## Ag6Al5 (P1)
r2SCAN meta-GGA results
Drude plasma frequency: 5.62 eV
Fermi velocity v_F (rms): 8.06 ×10⁵ m/s
ρ_0 × λ: 13.5 ×10⁻¹⁶ Ω m²
lowest plasma frequency ω_p: 5.00 eV
highest plasma frequency ω_p in any direction: 6.34 eV
ρλ along the most favorable axis: 11.0 ×10⁻¹⁶ Ω m²

## Nb3W2Mo (Imma)
r2SCAN meta-GGA results
Drude plasma frequency: 7.59 eV
Fermi velocity v_F (rms): 8.32 ×10⁵ m/s
ρ_0 × λ: 7.41 ×10⁻¹⁶ Ω m²
lowest plasma frequency ω_p: 6.98 eV
highest plasma frequency ω_p in any direction: 8.08 eV
ρλ along the most favorable axis: 6.58 ×10⁻¹⁶ Ω m²

## Ca2Ir2Al3 (C2/m)
r2SCAN meta-GGA results
Drude plasma frequency: 3.52 eV
Fermi velocity v_F (rms): 4.39 ×10⁵ m/s
ρ_0 × λ: 19.0 ×10⁻¹⁶ Ω m²
lowest plasma frequency ω_p: 2.36 eV
highest plasma frequency ω_p in any direction: 4.52 eV
ρλ along the most favorable axis: 12.9 ×10⁻¹⁶ Ω m²

## La6AlSi2 (Immm)
r2SCAN meta-GGA results
Drude plasma frequency: 1.55 eV
Fermi velocity v_F (rms): 1.83 ×10⁵ m/s
ρ_0 × λ: 40.4 ×10⁻¹⁶ Ω m²
lowest plasma frequency ω_p: 1.27 eV
highest plasma frequency ω_p in any direction: 1.73 eV
ρλ along the most favorable axis: 32.2 ×10⁻¹⁶ Ω m²